Simulation summary

With r²SCAN+rVV10, we obtain for tetragonal NbBO4 [I41/a] an E_form of -2.7 eV/atom.
Calculations on orthorhombic RbMn4AsTe3 [Amm2] with r²SCAN+rVV10 yield an E_form of -0.7 eV/atom.
Calculations on Pb2(BO3)I [P321] with r²SCAN yield an E_form of -1.7 eV/atom.
Calculations on cubic Ru2HfIn [Fm-3m] with r²SCAN yield an E_form of -0.5 eV/atom.
With r²SCAN, we obtain for orthorhombic Na2CuAlAs2 [Ibam] an E_form of -0.6 eV/atom.
With r²SCAN+U+rVV10, we obtain for CuTiBr4 [P21] an E_form of -1.0 eV/atom.
Calculations on hexagonal YbIr3B2 [P6/mmm] with r²SCAN yield an E_form of -0.7 eV/atom.
With GGA-PBE, we obtain for orthorhombic CaPdIn2 [Cmcm] an E_form of -0.6 eV/atom.
Calculations on cubic Fe3Co4Si [Im-3m] with GGA-PBE yield an E_form of -0.2 eV/atom.
Calculations on O3-sodium chromite [R-3m] with r²SCAN yield an E_form of -2.3 eV/atom. In experiments on it, the formation enthalpy is -208.9 kcal/mol (298 K).
With r²SCAN, we obtain for rhombohedral K2MnS6 [R-3] an E_form of -0.8 eV/atom.
With r²SCAN+rVV10, we obtain for monoclinic PdAsS [C2/c] an E_form of -0.4 eV/atom.
Calculations on orthorhombic LiAgO2 [Pmna] with HSE yield an E_form of -0.7 eV/atom.
Calculations on Sr2MnReO6 [R-3] with r²SCAN+U yield an E_form of -2.6 eV/atom.
Calculations on orthorhombic Mg2PoTe [Pna21] with r²SCAN+rVV10 yield an E_form of -0.9 eV/atom.
With r²SCAN, we obtain for orthorhombic Cu2AlBS4 [Pmn21] an E_form of -0.7 eV/atom.
Calculations on hexagonal MnNb3S6 [P6322] with r²SCAN yield an E_form of -1.3 eV/atom.
Calculations on Ho3Ag4Sb4 [P-43m] with r²SCAN yield an E_form of -0.6 eV/atom.
With r²SCAN, we obtain for B-tantalum pentoxide an E_form of -3.1 eV/atom. Experimentally, Ta2O5 (phase not stated) has a formation enthalpy of -486 kcal/mol (298 K).
Calculations on cubic CsRbTc2Br6 [Fm-3m] with r²SCAN yield an E_form of -1.0 eV/atom.
Calculations on orthorhombic La3Pt2Sn3 [Cmcm] with r²SCAN yield an E_form of -0.9 eV/atom.
Calculations on MnTiVO4 [P4122] with r²SCAN+U yield an E_form of -2.7 eV/atom.
With r²SCAN, we obtain for cubic Y4Fe3C3 [P-43n] an E_form of -0.2 eV/atom.
With r²SCAN+rVV10, we obtain for trigonal MgBe2As2 [P-3m1] an E_form of -0.4 eV/atom.
With r²SCAN, we obtain for 27R-SiC [R3m] an E_form of -0.3 eV/atom. In the lab, SiC (phase not stated) shows a formation enthalpy of -65.3 kJ/mol (298 K).
Calculations on trigonal HgAu2SeS [P31] with r²SCAN+rVV10 yield an E_form of -0.1 eV/atom.
With GGA-PBE, we obtain for Co4Pt [Pnma] an E_form of -0.1 eV/atom.
With r²SCAN+D3, we obtain for Zr2Pt2GaSb [Pmn21] an E_form of -1.1 eV/atom.
Calculations on Pd2ZrF8 [I422] (no spin) with r²SCAN yield an E_form of -2.5 eV/atom.
Calculations on orthorhombic Sm3O3I2Cl [Cmme] with GGA-PBE yield an E_form of -2.8 eV/atom.
With r²SCAN+rVV10, we obtain for rhombohedral TlPdBr3 [R-3c] an E_form of -0.6 eV/atom.
Calculations on tetragonal MnAlSi [I4mm] with r²SCAN yield an E_form of -0.3 eV/atom.